With r²SCAN on r²SCAN+rVV10 geometries, we obtain for a surface Zr atom (bonded to 6 O, and to P of the adsorbate; 1.6 Å below the adsorbate-free surface's top heavy atom) beside intact adsorbed PH3 on hydroxyl-covered monoclinic ZrO2(-111) with a bridging OH density of 4.5 × 10¹⁴ cm⁻² (coverage 0.75 per nm²) a Bader charge of Zr (ground state) of 2.61 e and a Bader charge of Zr (with the core hole, counting its charge) of 2.65 e.